Computed values

CaCu6As2 (P4/mmm), neutral native As interstitial (As_i), 36-atom cell by optPBE-vdW => electronic density of states near the Fermi level (within about 0.4 eV) 0.319 states/eV per atom
WZn6 (Fm-3m), Ta replacing W (Ta_W), 1 in 4 by r2SCAN-L => electronic density of states near the Fermi level (within about 0.4 eV) 0.541 states/eV per atom
La5AuSn2 (Pbam), Sb replacing Sn (Sb_Sn), 25% Sb by WC => electronic density of states near the Fermi level (within about 0.4 eV) 1.102 states/eV per atom
TaMo3 (P4/mmm), neutral antisite Ta on the Mo sublattice (Ta_Mo) (next to 8 Mo), 32-atom cell by HSE12 => electronic density of states near the Fermi level (within about 0.4 eV) 0.372 states/eV per atom